Simulation summary

Crystal, Space group, Case, Functional, Remark, Result
ordered Ga₀.₈Al₀.₂As, "Imm2, No. 44", -, DFT (r2SCAN), -, formation energy -0.49 eV per atom
Cd3Hg2S4Se, I-4m2, "(100) surface, 8.3 Å film", r2SCAN+D3(BJ), doubtful: it includes the strain energy of another functional's geometry, surface energy 0.46 J/m²
MnCoSe₂, "P4̄m2, No. 115", "two-dimensional structure, 4-layer stack", MVS, -, net magnetic moment 1.60 μB per atom
Sr3Ca3HfO8, C2/m, -, MACE-MPA-0 (machine-learned potential), -, transverse speed of sound in a polycrystal 3.549 km/s; elastic Debye temperature 462.0 K
Sc2BiS, R-3m, -, DFT-PBEsol, -, lowest optical phonon at the zone centre (negative if imaginary) 127.8 cm⁻¹
Ti4Co5Ag, P4/mmm, "(110) surface, 6.3 Å film", BEEF-vdW, -, density of states within about 0.2 eV of the Fermi level 0.796 states/eV per atom
monoclinic Ga₂S₃, "Cc, No. 9", "Cd substituting for Ga (Cd_Ga) (site 2 of 2), substituted fraction x = 1/12", HISS, -, calculated gap between filled and empty levels 0.000 eV
BaAg2BSe4, I-42m, "(100) surface, 17.0 Å film", DFT (r2SCAN), -, density of states within about 0.2 eV of the Fermi level 0.379 states/eV per atom